DFT results

When an Al substitutional on B in hexagonal BN is calculated with DFT-HSE06 (remark: some electrons of Al_B(-2) may be the host's own), the defect magnetic moment μ in the q = -2 state is 0 Bohr magnetons.

When Cl on Se's site in InSe3 [P1] (site 1a at 0.56 0.9 0.86, in the growth that favours it most) is calculated with r2SCAN+rVV10 with HSE06 band edges, the defect formation energy at mid-gap is 1.01 eV.

When a (100)-oriented surface of FeSbTi [F-43m, No. 216] (terminated by half a layer of Fe over TiSb) is calculated with DFT-r2SCAN, the workfunction is 3.3 eV.

We ran r2SCAN with HSE06 band edges on Ba on Zn's site in BaZn2(AsO4)2 [P21/c] (site 4e at 0.43 0.08 0.72) and found that its emission FWHM at 300 K for electron capture in charge state +1 is 0.71 eV.

When an O substitutional on F in Al3Cs2F12Li [R-3m, No. 166] (18h position, fractional coordinates 0.13, 0.87, 0.18) is calculated with r2SCAN with HSE06 band edges, the emission FWHM at 300 K for electron capture in charge state 0 is 0.94 eV.

When a vacant P site in BaCaMgPSb [Cmc21, No. 36] (optimal growth conditions for forming the defect) is calculated with r2SCAN+rVV10 with HSE06 band edges, the formation energy in the +3 charge state with the Fermi level at the valence band maximum is 0.80 eV, the formation energy in the +2 charge state with the Fermi level at the valence band maximum is -0.02 eV, the formation energy in the +1 charge state with the Fermi level at the valence band maximum is 0.19 eV, the formation energy in the 0 charge state with the Fermi level at the valence band maximum is 1.26 eV, the formation energy in the -1 charge state with the Fermi level at the valence band maximum is 2.83 eV and the formation energy in the -2 charge state with the Fermi level at the valence band maximum is 4.55 eV.

We ran DFT-HSE06 on a (110)-oriented surface of AgInMg2Se4 [Cm, No. 8] (terminated by Ag over Se, from the bulk band edges) and found that its electron affinity is 4.5 eV.

We ran DFT-r2SCAN on a (111)-oriented surface of Ga12Ho4Ni [Im-3m, No. 229] (terminated by Ni over 3 Ga) and found that its workfunction is 4.3 eV.